Calculated properties

amorphous In-Ga-Zn oxide (In:Ga:Zn = 3:2:1), O atom (bonded to 1 In, 2 Ga and 1 Zn; 2.82 Å from the defect) at an O vacancy (charge 0; the missing O was bonded to 2 In, 1 Ga and 1 Zn; nearest metals Zn at 1.7 Å, Ga at 1.7 Å, In at 2.6 Å, In at 3.0 Å and In at 3.7 Å) by LAK on r²SCAN geometries (remark: such values missed their lab check; a learned potential made the glass) → C_Q(¹⁷O) 1.87 MHz
reaction in which HF2⁻ cleaves the Si–O bond of the borosilicate glass model fragment Si(OH)3-OB(OH)2 in an aqueous medium, explicit solvation by 3 further H2O, 1 mol dm⁻³ etchant, by an associative mechanism by ωB97M-V/C-PCM//B3LYP-D4 (remark: this method missed its lab check) → reactant-complex free energy at 25 °C, referenced to the free reactants 1.3 kJ/mol, first transition-state free energy referenced to the reactants at infinite separation (silicon–fluorine bond formation, 25 °C) 23.4 kJ/mol, Gibbs free energy of the first intermediate (adduct) relative to the separated reactants at 25 °C 18.9 kJ/mol, G_rel of the 2nd TS (H transfer, 25 °C, reference: reactants at infinite separation) 34.6 kJ/mol, free energy of intermediate 2 (an adduct) with respect to the isolated reactants at 25 °C 30.4 kJ/mol, relative Gibbs energy of TS3 (Si-O scission, 25 °C, separated reactants = 0) 33.0 kJ/mol